{"formula": "isolated slab of 6 cation layers cut parallel to the (-201) plane of β-Ga2O3 (space group C2/m)", "case": "orientation referred to a 12.2 Å × 3.0 Å × 5.8 Å cell, 2×1 periodic cell, after adsorption of 4 HF per 45 Å² on each face", "xc": "r2SCAN+rVV10", "remark": "not checked against measurements", "interlayer spacing between cation layers 1 and 2 (numbered from the surface, averaged over both faces) [Å]": 2.050, "interlayer spacing between cation layers 2 and 3 (numbered from the surface, averaged over both faces) [Å]": 2.803, "interlayer spacing between cation layers 3 and 4 (numbered from the surface, averaged over both faces) [Å]": 1.855}
{"formula": "cyclopentadienyl formation via cyclo[CH(SiI2)CHCHCHCH]* → C5H5* + SiI2* on MnP-type RhSi(011) with Si termination (lattice constants b < a < c)", "xc": "harmonic transition-state theory on r2SCAN+rVV10//rev-vdW-DF2", "remark": "the same calculation in rev-vdW-DF2 missed its lab check on barriers", "base-10 logarithm of the forward reaction rate constant in s⁻¹ at 200 °C": 1.7, "base-10 logarithm of the forward reaction rate constant in s⁻¹ at 300 °C": 3.8, "base-10 logarithm of the forward reaction rate constant in s⁻¹ at 400 °C": 5.2, "log10 k_b (s⁻¹ per site, unit coverages) at 300 °C": 9.2}
{"formula": "rearranged surface-fluorinated rutile TiO2(110) slab (terminal F_t and bridging F_br) with HF adsorbed at an areal density of 3.5 nm⁻²", "case": "reaction HF(g) → HF(surface, split or whole), periodic surface cell, 1.15 nm² in area", "xc": "HSE06//r2SCAN+rVV10", "remark": "not checked against measurements; a rebuilt layer, which a real surface needn't reach; sensitive to the slab's thickness", "average reaction energy from zero to this coverage [eV]": -0.75, "average reaction energy from 1.7 per nm² to this coverage [eV]": -0.80}
{"formula": "α-quartz SiO2(0001) with 9.7 Q2 silanols (OH groups) per nm²", "case": "etch step (*O)SiF3 + H2O(g) → *OH + SiF3(OH)(g) (H2O breaking the last Si-O back bond; once the site has reacted with 1 HF), periodic surface cell, 1.44 nm² in area", "xc": "transition-state theory on RPBE//r2SCAN+rVV10", "remark": "r2SCAN+rVV10 missed its lab check on barriers", "log10 of the rate of passing over the activation barrier in s⁻¹ per available site, gas reactant at 1 Torr, 25 °C": -24.9, "log10 of the rate of passing over the activation barrier in s⁻¹ per available site, gas reactant at 1 Torr, 250 °C": -13.8, "log10 of the rate of passing over the activation barrier in s⁻¹ per available site, gas reactant at 1 Torr, 600 °C": -7.8}
{"formula": "Rh-for-Mo substitution in a freestanding 2H-phase MoS2 monolayer", "xc": "dielectric-dependent range-separated hybrid r2SCAN", "remark": "such values missed their lab check", "(0/1-) level relative to the valence band maximum [eV]": 1.92, "(0/1-) level's depth below the conduction band minimum [eV]": 0.83, "(0/-1) transition level referenced to vacuum [eV]": -4.74}
{"formula": "otherwise H-covered Si(110)", "case": "band of the bend of H bonded to Ge and Si (mixed with the bend of SiH bonded to three Si; the lower in wavenumber of 2 such; one mode per cell) at the reacting site after the step GeH3* → GeH* + H2(g) (at two bonded surface atoms (Si-GeH3 and Si-H)), 1.3 nm² cell", "xc": "r2SCAN+rVV10", "remark": "the product may have lower forms", "proportion of the band due to the named motion [%]": 46}
{"formula": "Al-doped, O-deficient anatase TiO2 (2 Al_Ti + 1 V_O in 8 f.u.)", "case": "lowest arrangement found, (001) film at +2% biaxial strain, space group P-1", "xc": "r2SCAN+rVV10", "remark": "not checked against measurements", "effective co-ordination number of titanium": 5.4, "maximum titanium offset with respect to its site in the ideal structure [Å]": 0.48, "maximum oxygen offset with respect to its site in the ideal structure [Å]": 1.28}
{"formula": "SiGe (F-43m) with P replacing 1.56% of the Ge atoms (3.7×10²⁰ cm⁻³)", "case": "periodically doped ordered alloy, neutral impurities, r2SCAN cell parameters from before doping, excluding SOC", "xc": "HSE06 on r2SCAN geometries", "remark": "this method missed its lab check", "rigid-band conductivity effective mass of the pure host at the same free-electron density [m0]": 0.326, "unscreened plasma energy of the undoped host in the rigid-band approximation at the same electron concentration [eV]": 1.25}
{"formula": "gaseous Nb(NH2)4", "case": "name: tetraamidoniobium", "xc": "ωB97X-D3(BJ)", "niobium–nitrogen distance (centre to ligand) [Å]": 1.989, "narrowest N–Nb–N angle [deg]": 107, "max. bond angle N-Nb-N [deg]": 114}
{"formula": "WSSe/WSSe bilayer (AbA BcB, bottom layer S-W-Se, top layer Se-W-S, both read upward)", "case": "planes listed from the bottom, A/B/C for anions, doped via symmetric top and back gates, Fermi-Dirac smearing of 300 K, atomic coordinates frozen", "xc": "rev-vdW-DF2", "remark": "not checked against measurements", "p_1/p_tot (layers numbered from the bottom) at hole doping p_tot = 3×10¹³ cm⁻²": 0.46, "p_2/p_tot (layers numbered from the bottom) at hole doping p_tot = 3×10¹³ cm⁻²": 0.54, "p_1/p_tot (layers numbered from the bottom) at hole doping p_tot = 1×10¹³ cm⁻²": 0.45, "p_2/p_tot (layers numbered from the bottom) at hole doping p_tot = 1×10¹³ cm⁻²": 0.55, "p_1/p_tot (layers numbered from the bottom) at hole doping p_tot = 0.3×10¹³ cm⁻²": 0.45, "p_2/p_tot (layers numbered from the bottom) at hole doping p_tot = 0.3×10¹³ cm⁻²": 0.55}
{"formula": "clean mixed-dimer GaP(001)-(2×4) surface", "case": "reaction Ga(CH3)3(g) → Ga(CH3)2* + CH3* (dissociative adsorption; Ga(CH3)2 goes to the P atom and CH3 to the Ga atom) at the two atoms of one dimer (bare Ga and bare P), slab model with a 2.36 nm² lateral cell", "xc": "HSE06-D3(BJ)//r2SCAN+rVV10", "remark": "not checked against measurements", "pre-reaction adsorption energy, negative when bound [eV]": -0.98, "energy of the product relative to the separated reactants [eV]": -1.50}
{"formula": "a-Al2O3 slab with 7.2 surface OH per nm²", "case": "inhibitor layer of 1,3-diisopropylimidazol-2-ylidene (bound by IiPr → IiPr*), 1.11 nm² of surface per supercell", "xc": "ωB97M-V//r2SCAN+rVV10", "remark": "r2SCAN+rVV10 missed its lab check on layers' densities and losses; one more molecule would fit; one patch of a glass that a learned potential made; the slab has a lower form", "ΔE_rxn per added molecule, 0 → 0.9 nm⁻² [eV]": -2.10, "ΔE_rxn per added molecule, 0.9 → 1.8 nm⁻² [eV]": -0.77}
{"formula": "amorphous In-Ga mixed oxide with a molar In-to-Ga ratio of 1:1", "case": "In atom (bonded to 4 O and 1 H; to 4 O without the defect; 2.30 Å from the defect) at interstitial H (charge -1; as H on metal; nearest metals In at 1.8 Å, Ga at 2.1 Å, In at 2.3 Å, Ga at 3.3 Å and In at 3.4 Å)", "xc": "r2SCAN", "remark": "not checked against measurements; a learned potential made the glass; usually not the lowest form at this charge; without the cell's charged background, about 0.2 eV higher per unit of positive charge; with the core hole its sign may differ", "initial-state contribution to the In 1s binding energy shift from the average over In atoms in the defect-free film [eV]": 0.11, "initial-state In 1s core-level binding energy shift relative to the same atom in the defect-free structure [eV]": -0.11}
{"formula": "EtNH2 adsorbed on bare RuAl(110)", "case": "adsorbed as the whole molecule, 1.00 per square nanometre", "xc": "rev-vdW-DF2", "remark": "the same calculation in r2SCAN+rVV10 missed its lab check", "E_ads (negative for stable adsorption) [eV]": -1.35}
{"formula": "parallel-plate capacitor of wurtzite-type Al0.67Sc0.33N(0001) with both Mo(110) plates grounded", "case": "8 cation planes thick, ordered alloy with zigzag chains of the rarer cation, bcc Mo strained to fit the film, abrupt single-domain model, with 2/3 N added for each outermost cation at its top interface, polarized toward the top interface, planes counted from the interface that the polarization points away from", "xc": "r2SCAN+rVV10", "remark": "not checked against measurements", "layer-averaged cation Bader charge (cation layer 7) [e]": 2.23, "layer-averaged cation Bader charge (cation layer 8) [e]": 2.21}
{"formula": "reaction Si2Cl6* → 2 SiCl3* on Si-terminated NbSi2(10-12) precovered with 3.9 CH3O per nm²", "case": "slab area 1.53 × 10⁻¹⁴ cm² per cell", "xc": "harmonic transition-state theory on RPBE//rev-vdW-DF2", "remark": "the surface itself rearranges; the layer rearranges into a higher form than its reference, and a lower one may exist; an adsorbed state may be short-lived; only an estimate, as no saddle converged; may be too fast, as any rise to the separated fragments isn't counted; the reactant is unbound in this method, so this means little", "base-10 logarithm of the forward reaction rate constant in s⁻¹ at 200 °C": -5.5, "base-10 logarithm of the forward reaction rate constant in s⁻¹ at 300 °C": -2.3, "base-10 logarithm of the forward reaction rate constant in s⁻¹ at 400 °C": 0.0}